Calculated properties

CCSD(T)//ωB97X-D3(BJ) gives the gas-phase dissociative ionization e⁻ + SnMe3(OMe) → SnMe2(OMe)⁺ + CH3 + 2 e⁻ (remark: not checked against measurements) a reaction threshold energy from thermochemistry at 0 K of 9.49 eV.
PBE0-D3(BJ)//ωB97X-D3(BJ) gives the gas-phase dissociative ionization e⁻ + TaO(OH)(OtBu)2 → Ta(OH)(OtBu)2 + O⁺ + 2 e⁻ (remark: not checked against measurements) a reaction threshold energy from thermochemistry at 0 K of 21.76 eV.